Cu$_2$S in R$\bar{3}$m was studied in DFT-PBEsol, where its unit cell dimension a equals 6.973 Å, its c lattice constant equals 8.350 Å, its calculated density equals 4.510 g/cm³ and its average nearest-neighbor distance equals 2.179 Å. Experimentally, Cu2S (rhombic, P21/c) has a density of 5.6 g/cm³ (288 to 298 K).

Within DFT-PBEsol, MgCaLi$_4$Si$_2$ in R3m (-1% (0001) biaxial strain) is found to have a theoretical E$_{gap}$ of 0.0 eV.

Within PET-OMAD-S (machine-learned potential), Li6ZnO4 in P42/nmc (+0.5% biaxial strain in the (001) plane) is found to have a lowest optical phonon frequency at Γ (imaginary shown as negative) of 132.5 cm^-1.

RuTiSr$_3$O$_7$ in I4mm (-4.5% (110) biaxial strain) was studied in DFT-PBEsol (remark: doubtful), where its max. atomic spin moment m$_s$ equals 0.148 μB.

Within GFN1-xTB (tight binding), WMo2ReS8 in Pmm2 (remark: doubtful: it relaxed to a cell whose proportions differ from the given one's by over 8%; without LO-TO splitting) is found to have an ω$_{max}$(Γ) of 424 cm^-1.

CuAu-type In$_{0.5}$Ga$_{0.5}$As was studied in DFT-r2SCAN, where its Voigt–Reuss–Hill shear modulus equals 36.17 GPa, its Young's modulus (Voigt–Reuss–Hill average) equals 91.30 GPa, its second-order elastic constant C$_{11}$ equals 118.5 GPa, its second-order elastic constant C$_{12}$ equals 24.53 GPa and its second-order elastic constant C$_{13}$ equals 47.69 GPa.

Co$_3$Ge$_2$Se$_2$ in R$\bar{3}$m was studied in PET-OMat-S (machine-learned potential), where its Voigt–Reuss–Hill shear modulus equals 52.86 GPa, its Young's modulus (Voigt–Reuss–Hill average) equals 133.9 GPa, its second-order elastic constant C$_{11}$ equals 166.1 GPa, its second-order elastic constant C$_{12}$ equals 58.13 GPa, its second-order elastic constant C$_{13}$ equals 63.92 GPa and its second-order elastic constant C$_{33}$ equals 155.0 GPa.

Within DFT (LDA), Hg$_3$S$_2$Se in P$\bar{3}$m1 is found to have a volume per atom of 21 Å^3/atom.

Within DFT-r2SCAN, Ru$_2$NbTi in Fm$\bar{3}$m (under 10 GPa pressure) is found to have a mean Fermi velocity ⟨v$_F$⟩ of 3.761 10⁵ m/s.

Within DFT-r2SCAN, ordered CuIn$_{0.75}$Al$_{0.25}$O$_2$ in P2/m is found to have a volume per atom of 13 Å^3/atom.

ScLuO$_2$Br$_2$ in P4mm (-3.6% biaxial strain in (001), no Poisson relaxation) was studied in DFT-PBEsol, where its theoretical minimum vertical band gap equals 3.908 eV.

Al$_6$Pt$_3$Co in P3m1 was studied in PET-OMat-S (machine-learned potential), where its E$_{form}$ equals -0.9 eV atom⁻¹.

Al$_2$InScO$_6$ in P$\bar{3}$m1 (under 6 GPa pressure) was studied in DFT (LDA), where its electron band mass equals 0.47 m0.

Within DFT-PBEsol, Al$_2$Ni$_7$Ge$_2$ in P$\bar{6}$m2 is found to have a unit cell dimension a of 3.936 Å, a c lattice constant of 9.799 Å, a calculated density of 7.707 g/cm³ and an average nearest-neighbor distance of 2.349 Å.

VTa$_3$O$_{10}$ in Pm (+1.6% (001) biaxial strain) was studied in DFT-PBEsol, where its volume per atom equals 14 Å^3/atom.

AlB$_3$N$_2$P$_2$ in P3m1 (under 1 GPa pressure) was studied in RPBE, where its electronic DOS in a window of about ±0.2 eV centered on the Fermi energy equals 0.160 states/eV per atom.